Computed values

Within r2SCAN, La2AuGe3 (C2/m, #12) is found to have a unscreened plasma energy of free electrons of 2.62 eV, a least unscreened plasma energy over polarisations of 2.40 eV, a lowest plasmon of 13.18 eV, a sunlight absorbed by an opaque piece of 50 %, a daylight through a 10 nm film of 26 % and a width of hyperbolic range of 0.00 eV. La4RhPS2 (P2/m, #10) was studied in r²SCAN+rVV10, where its unscreened plasma energy of free electrons equals 2.36 eV, its least unscreened plasma energy over polarisations equals 1.51 eV, its lowest plasmon equals 11.87 eV, its sunlight absorbed by an opaque piece equals 64 %, its daylight through a 10 nm film equals 45 % and its width of hyperbolic range equals 0.00 eV. Within r2SCAN, Cr6GaAl (Pm-3, #200) is found to have a unscreened plasma energy of free electrons of 1.93 eV, a lowest plasmon of 17.64 eV, a sunlight absorbed by an opaque piece of 50 %, a daylight through a 10 nm film of 22 % and a mean interband ε2 from 800 to 2500 nm of 27. MgTa2Pd9 (I4/mmm) was studied in r2SCAN, where its unscreened plasma energy of free electrons equals 3.32 eV, its least unscreened plasma energy over polarisations equals 2.71 eV, its lowest plasmon equals 9.29 eV, its sunlight absorbed by an opaque piece equals 41 %, its daylight through a 10 nm film equals 13 % and its width of hyperbolic range equals 0.00 eV. Within r2SCAN, Ta5VW6 (Immm) is found to have a unscreened plasma energy of free electrons of 7.29 eV, a least unscreened plasma energy over polarisations of 6.98 eV, a plasmonic quality −ε1/ε2 at 633 nm of 0.15, a sunlight absorbed by an opaque piece of 35 %, a daylight through a 10 nm film of 24 % and a width of hyperbolic range of 0.00 eV. LaZn3Ga2 (C2/m, #12) was studied in r2SCAN, where its unscreened plasma energy of free electrons equals 3.77 eV, its least unscreened plasma energy over polarisations equals 3.27 eV, its lowest plasmon equals 13.02 eV, its sunlight absorbed by an opaque piece equals 40 %, its daylight through a 10 nm film equals 15 % and its width of hyperbolic range equals 0.00 eV. Within r2SCAN, Mg3Zn4 (P6_3/m, #176) is found to have a unscreened plasma energy of free electrons of 6.02 eV, a least unscreened plasma energy over polarisations of 5.84 eV, a lowest plasmon of 11.91 eV, a plasmonic quality −ε1/ε2 at 633 nm of 1.6, a sunlight absorbed by an opaque piece of 16 % and a daylight through a 10 nm film of 13 %. Within r²SCAN+U, cubic double perovskite Sr2CrReO6 is found to have a unscreened plasma energy of free electrons of 2.36 eV, a lowest plasmon of 1.04 eV, a width of clear window above plasmon of 1.60 eV, a sunlight absorbed by an opaque piece of 76 %, a daylight through a 10 nm film of 91 % and a mean interband ε2 from 800 to 2500 nm of 0.22. Ba2Ca (R-3m, #166) was studied in r2SCAN, where its unscreened plasma energy of free electrons equals 1.33 eV, its least unscreened plasma energy over polarisations equals 1.11 eV, its lowest plasmon equals 7.03 eV, its plasmonic quality −ε1/ε2 at 633 nm equals 0.67, its sunlight absorbed by an opaque piece equals 42 % and its daylight through a 10 nm film equals 47 %. Pd2Ag8Au (C2/m) was studied in r2SCAN, where its unscreened plasma energy of free electrons equals 6.81 eV, its least unscreened plasma energy over polarisations equals 6.70 eV, its plasmonic quality −ε1/ε2 at 633 nm equals 1.2, its sunlight absorbed by an opaque piece equals 24 %, its daylight through a 10 nm film equals 40 % and its width of hyperbolic range equals 0.00 eV. Within r2SCAN, Y2Mg3Cu4 (C2/m, #12) is found to have a unscreened plasma energy of free electrons of 4.12 eV, a least unscreened plasma energy over polarisations of 3.57 eV, a lowest plasmon of 12.29 eV, a plasmonic quality −ε1/ε2 at 633 nm of 0.76, a sunlight absorbed by an opaque piece of 33 % and a daylight through a 10 nm film of 32 %. Within r2SCAN, TiTaVRh (P4mm, #99) is found to have a unscreened plasma energy of free electrons of 3.41 eV, a least unscreened plasma energy over polarisations of 2.15 eV, a lowest plasmon of 10.55 eV, a plasmonic quality −ε1/ε2 at 633 nm of 0.03, a sunlight absorbed by an opaque piece of 38 % and a daylight through a 10 nm film of 20 %. Y3Pt7Ag2 (R-3m, #166) was studied in r2SCAN, where its unscreened plasma energy of free electrons equals 2.94 eV, its least unscreened plasma energy over polarisations equals 2.77 eV, its plasmonic quality −ε1/ε2 at 633 nm equals 0.06, its sunlight absorbed by an opaque piece equals 38 %, its daylight through a 10 nm film equals 18 % and its width of hyperbolic range equals 0.00 eV. Mg4Pd15Bi (P4/mmm) was studied in r2SCAN, where its unscreened plasma energy of free electrons equals 3.92 eV, its least unscreened plasma energy over polarisations equals 3.58 eV, its plasmonic quality −ε1/ε2 at 633 nm equals 0.27, its sunlight absorbed by an opaque piece equals 35 %, its daylight through a 10 nm film equals 21 % and its width of hyperbolic range equals 0.00 eV. Within r2SCAN, La2Rh4AuSb3 (P-4m2, #115) is found to have a unscreened plasma energy of free electrons of 3.10 eV, a least unscreened plasma energy over polarisations of 2.18 eV, a lowest plasmon of 13.41 eV, a sunlight absorbed by an opaque piece of 47 %, a daylight through a 10 nm film of 27 % and a width of hyperbolic range of 0.00 eV. Mg4Ir2InSi (P-6m2, #187) was studied in r2SCAN, where its unscreened plasma energy of free electrons equals 4.86 eV, its least unscreened plasma energy over polarisations equals 2.85 eV, its lowest plasmon equals 14.49 eV, its plasmonic quality −ε1/ε2 at 633 nm equals 0.15, its sunlight absorbed by an opaque piece equals 46 % and its daylight through a 10 nm film equals 37 %. Ti2Ni3Al (Cmmm) was studied in r2SCAN, where its unscreened plasma energy of free electrons equals 3.67 eV, its least unscreened plasma energy over polarisations equals 2.47 eV, its lowest plasmon equals 16.05 eV, its sunlight absorbed by an opaque piece equals 46 %, its daylight through a 10 nm film equals 26 % and its width of hyperbolic range equals 0.00 eV. Within r2SCAN, Ta3NbMn2 (P4/mmm, #123) is found to have a unscreened plasma energy of free electrons of 5.13 eV, a least unscreened plasma energy over polarisations of 3.62 eV, a lowest plasmon of 21.69 eV, a sunlight absorbed by an opaque piece of 39 %, a daylight through a 10 nm film of 15 % and a width of hyperbolic range of 0.00 eV. Within r2SCAN, VFe6Sn (P4/mmm, #123) is found to have a unscreened plasma energy of free electrons of 4.30 eV, a least unscreened plasma energy over polarisations of 3.40 eV, a lowest plasmon of 15.47 eV, a sunlight absorbed by an opaque piece of 40 %, a daylight through a 10 nm film of 19 % and a width of hyperbolic range of 0.00 eV. Within r2SCAN, Ti2CoCu (Fm-3m, #225) is found to have a unscreened plasma energy of free electrons of 4.00 eV, a lowest plasmon of 7.76 eV, a sunlight absorbed by an opaque piece of 46 %, a daylight through a 10 nm film of 29 % and a mean interband ε2 from 800 to 2500 nm of 35. Within r2SCAN, MgZr2Rh5B2 (P4/mbm, #127) is found to have a unscreened plasma energy of free electrons of 3.41 eV, a least unscreened plasma energy over polarisations of 0.99 eV, a lowest plasmon of 13.50 eV, a plasmonic quality −ε1/ε2 at 633 nm of 0.00, a sunlight absorbed by an opaque piece of 44 % and a daylight through a 10 nm film of 25 %. Within r2SCAN, SrCaMg2In2 (P-3m1, #164) is found to have a unscreened plasma energy of free electrons of 3.50 eV, a lowest plasmon of 10.70 eV, a plasmonic quality −ε1/ε2 at 633 nm of 0.31, a sunlight absorbed by an opaque piece of 42 %, a daylight through a 10 nm film of 32 % and a width of hyperbolic range of 0.00 eV. Within r2SCAN, Sc2Cu3Au (P4mm, #99) is found to have a unscreened plasma energy of free electrons of 4.24 eV, a least unscreened plasma energy over polarisations of 3.47 eV, a lowest plasmon of 12.02 eV, a sunlight absorbed by an opaque piece of 50 %, a daylight through a 10 nm film of 25 % and a width of hyperbolic range of 0.00 eV. Within r2SCAN, CaIrGa (Imma) is found to have a unscreened plasma energy of free electrons of 5.10 eV, a least unscreened plasma energy over polarisations of 3.73 eV, a lowest plasmon of 14.20 eV, a plasmonic quality −ε1/ε2 at 633 nm of 0.34, a sunlight absorbed by an opaque piece of 37 % and a daylight through a 10 nm film of 33 %.